{"compound": "gaseous MoCp2Br2", "system": "name: dibromobis(cyclopentadienyl)molybdenum", "method": "ωB97X-D3(BJ)", "shortest centre–ligand Mo–C bond distance [Å]": 2.215, "longest Mo–C distance from the central atom to a ligand [Å]": 2.365, "distance from central Mo to ligand Br [Å]": 2.584, "∠Br–Mo–Br [deg]": 82, "θ_min(Br–Mo–Cp) [deg]": 106, "θ_max(Br–Mo–Cp) [deg]": 107}
{"compound": "gaseous Mo(EtCp)(CO)(NO)⁻", "system": "doublet, anion of: carbonyl(ethylcyclopentadienyl)(nitrosyl)molybdenum", "method": "ωB97X-D3(BJ)", "shortest centre–ligand Mo–C bond distance [Å]": 1.930, "longest Mo–C distance from the central atom to a ligand [Å]": 2.412, "internuclear separation R(Mo–N) [Å]": 1.779, "C-Mo-EtCp angle [degrees]": 122, "angle between the Mo–C and Mo–N bonds [deg]": 91, "EtCp-Mo-N angle [degrees]": 145}
{"compound": "gaseous Mo(EtCp)(CO)2(NO)", "method": "PBE0-D3(BJ)", "d_min(Mo-C), central atom to ligand [Å]": 1.974, "longest Mo–C distance from central atom to ligand [Å]": 2.375, "Mo-N bond distance, center to ligand [Å]": 1.801, "IAO net atomic charge on the central molybdenum atom [e]": 0.60, "net Bader charge on the Mo center [e]": 1.44}
{"compound": "gaseous MoCpMe(CO)3⁺", "system": "doublet, cation of: tricarbonyl(cyclopentadienyl)(methyl)molybdenum", "method": "ωB97X-D3(BJ)", "shortest centre–ligand Mo–C bond distance [Å]": 2.060, "longest Mo–C distance from the central atom to a ligand [Å]": 2.340, "narrowest C–Mo–C angle [deg]": 75, "∠(C–Mo–C)_max [deg]": 135, "θ_min(C–Mo–Cp) [deg]": 111, "θ_max(C–Mo–Cp) [deg]": 115}